Simulation summary

Crystal, Space group, System, Theory, Result
TiMoCAs, P-6m2, in the TiNbCAs lattice, DFT (r2SCAN), mean nearest-neighbour distance 2.303 Å; average distance from the Mo site to its 3 nearest neighbors 2.183 Å
Na2YBiTe3Se, Pm, "+2% biaxial strain in the (010) plane, other dimensions held", DFT (r2SCAN), mean nearest-neighbour distance 3.048 Å; minimum first-shell coordination distance d_min of Bi 3.028 Å; longest center-to-vertex distance in the Bi coordination polyhedron 3.223 Å
HfTaAlC, P-6m2, in the TiTaAlC lattice, DFT (r2SCAN), mean nearest-neighbour distance 2.327 Å; average distance from the Hf site to its 3 nearest neighbors 2.193 Å
Ta7In, Fm-3m, in the Zr7In lattice, DFT (r2SCAN), mean nearest-neighbour distance 3.192 Å; average distance from the Ta site to its 12 nearest neighbors 3.192 Å
Pt2CuB, P-3m1, in the Pt2AgB lattice, DFT-PBEsol, mean nearest-neighbour distance 2.321 Å; average distance from the Cu site to its 6 nearest neighbors 2.747 Å
Ti3Mo2Si2C7, R3m, "under biaxial strain of -2.25% in the (0001) plane, other dimensions fixed", DFT (r2SCAN), mean nearest-neighbour distance 1.938 Å; minimum first-shell coordination distance d_min of Ti 1.974 Å; longest center-to-vertex distance in the Ti coordination polyhedron 2.071 Å
MoPt4, I4/m, "under biaxial strain of +1% in the (001) plane, other dimensions fixed", DFT (r2SCAN), mean nearest-neighbour distance 2.755 Å; minimum first-shell coordination distance d_min of Mo 2.768 Å; longest center-to-vertex distance in the Mo coordination polyhedron 2.819 Å
LuTaN2O, Ima2, on the lattice of LaTaN2O, DFT-PBEsol, mean nearest-neighbour distance 2.080 Å; average distance from the Lu site to its 5 nearest neighbors 2.366 Å
Li2TlGaTe4, I-4, "+2% [001] uniaxial strain, lateral dimensions fixed", DFT (r2SCAN), mean nearest-neighbour distance 2.709 Å; minimum first-shell coordination distance d_min of Te 2.640 Å; longest center-to-vertex distance in the Te coordination polyhedron 2.892 Å
CaSc2ZrO6, R3, +1.2% shear strain between [11-20] and [0001], DFT (r2SCAN), mean nearest-neighbour distance 2.081 Å; minimum first-shell coordination distance d_min of O 2.035 Å; longest center-to-vertex distance in the O coordination polyhedron 2.482 Å
Pd4AuSn, C2/m, "+1.5% [001] uniaxial strain, lateral dimensions fixed", DFT (r2SCAN), mean nearest-neighbour distance 2.791 Å; minimum first-shell coordination distance d_min of Au 2.814 Å; longest center-to-vertex distance in the Au coordination polyhedron 2.950 Å
trigonal BaSi2, P-3m1, "+1.5% biaxial strain in the (0001) plane, other dimensions held", DFT (r2SCAN), mean nearest-neighbour distance 2.763 Å; minimum first-shell coordination distance d_min of Ba 3.336 Å; longest center-to-vertex distance in the Ba coordination polyhedron 3.336 Å